{"compound": "clean (111) surface of copper", "system": "surface Cu atom (bonded to 9 Cu, and to Al of the adsorbate; level with the adsorbate-free surface's top heavy atom; one of 2 alike) beside intact adsorbed AlMe2(OiPr), coverage 0.67 per nm²", "method": "r2SCAN on r2SCAN+rVV10 geometries", "ground-state Bader charge of Cu [e]": -0.15, "Bader charge of Cu with the core hole (hole charge included) [e]": 0.34}
{"compound": "pristine Cu₂O(111)", "system": "surface Cu atom (bonded to O, and to F of the adsorbate; 0.7 Å below the adsorbate-free surface's top heavy atom) beside reacted HF (split into F (on Cu) and H (on O)), coverage 0.81 per nm²", "method": "r2SCAN on r2SCAN+rVV10 geometries", "remark": "another termination may be more stable; the surface is metastable, as it has a lower form; includes a rearrangement of the slab; other products may be lower", "ground-state Bader charge of Cu [e]": 0.59, "Bader charge of Cu with the core hole (hole charge included) [e]": 1.15}